Calculated properties

## ordered Mg0.25Zn0.75Se [P-43m], Al interstitial (Al(i)), an ordered alloy, with the pure elements as reservoirs
r²SCAN with HSE06 band edges results
remark: a lower state may be missing; an unsure finite-size correction; not checked against measurements
defect formation energy at mid-gap: 1.92 eV
preferred defect charge q with the electron chemical potential at mid-gap: 3 e

## surface-bound HCOO on the (100) facet of rhodium, 1.16 nm² cell
rev-vdW-DF2 results
work function Φ at 0.9 nm⁻²: 5.12 eV
layer-averaged Bader charge of the adsorbates at a surface density of 0.9 nm⁻²: -0.53 e
work function Φ at 2.6 nm⁻²: 4.73 eV
layer-averaged Bader charge of the adsorbates at a surface density of 2.6 nm⁻²: -0.52 e
work function Φ at 4.3 nm⁻²: 4.41 eV
layer-averaged Bader charge of the adsorbates at a surface density of 4.3 nm⁻²: -0.52 e

## gas-phase reaction Hf(CH3O)4 + HI → Hf(CH3O)3I + CH3OH
ωB97X-D3(BJ) results
activation entropy at 298 K and 1 bar relative to the separated reactants on the singlet surface: -145.1 J/(mol K)
zero-point vibrational energy contribution to the enthalpy of activation from separated reactants along the singlet path: 4.6 kJ mol⁻¹

## Ti substituting for Si near the interface of HfO2/SiO2 on Si0.75Ge0.25(001) pseudomorphically strained to Si, 3.2 Å into the Si0.75Ge0.25 from interface 1, the upper (001) face of Si0.75Ge0.25 against SiO2
DFT (r2SCAN) results
remark: one site in one model; shallow levels aren't counted
most stable defect charge state with the Fermi energy at the valence-band maximum of Si0.75Ge0.25: 0.00 e
most stable defect charge when the Fermi energy is at the bottom of the Si0.75Ge0.25 conduction band: -1 e

## a-SiO2 surface with 4.1 Si-CH3 moieties per nm², one impact of a neutral 35 eV Ar atom, incident along the normal, on a line that passes 0.98 Å from H 1.2 Å above the top and 1.54 Å from H 1.4 Å above the top, slab at 0 K, at the moment of the greatest force on the projectile
DFT (r2SCAN) results
remark: not checked against measurements; one trajectory, not a mean; a learned potential made the glass
P.E. w.r.t. the resting slab and a non-interacting projectile: 10.95 eV

## wurtzite Al0.86B0.14N(0001) thin film sandwiched between MoSi2(110) electrodes under short-circuit conditions, 8 cation planes thick, ordered alloy with zigzag chains of the rarer cation, tetragonal MoSi2 strained to fit the film, abrupt single-domain model
PBEsol on r²SCAN+rVV10 geometries results
remark: not checked against measurements; an electrode reconstructed
out-of-plane E-field in the film (negative if depolarizing): -1.9 MV/cm

## gas-phase abstraction MoCp2Cl2 + CH3 → MoCp2Cl + CH3Cl
transition-state theory with Eckart tunneling on PW6B95-D3(BJ)//ωB97X-D3(BJ) results
remark: not checked against measurements
log10 of the high-pressure-limit rate constant (cm³ molecule⁻¹ s⁻¹) at 100 °C: -18.0
log10 of the high-pressure-limit rate constant (cm³ molecule⁻¹ s⁻¹) at 200 °C: -17.1
log10 of the high-pressure-limit rate constant (cm³ molecule⁻¹ s⁻¹) at 300 °C: -16.4
log10 of the high-pressure-limit rate constant (cm³ molecule⁻¹ s⁻¹) at 400 °C: -16.0

## amorphous In-Ga oxide (In:Ga = 2:1), O atom (bonded to 3 In and 1 Ga; 3.01 Å from the defect) at an O vacancy (charge +2; the missing O was bonded to 1 In and 2 Ga; nearest metals Ga at 2.1 Å, In at 2.2 Å, Ga at 2.6 Å, Ga at 2.8 Å and In at 3.6 Å)
LAK on r²SCAN geometries results
remark: such values missed their lab check; a learned potential made the glass; includes a lasting rearrangement of the glass
NQCC C_Q for ¹⁷O: -3.05 MHz